Computed values

Q: What does r2SCAN give for the 42 Zn atoms in amorphous mixed oxide of indium, gallium and zinc in the atomic proportions 1:3:6 (pristine structure from quench run 5) (remark: not checked against measurements; a learned potential made the glass)?
A: The average initial-state Zn 1s binding energy shift of the 32 atoms coordinated by 4 O, relative to the average over all Zn atoms is 0.02 eV and the average initial-state Zn 1s binding energy shift of the 9 atoms coordinated by 5 O, relative to the average over all Zn atoms is -0.09 eV.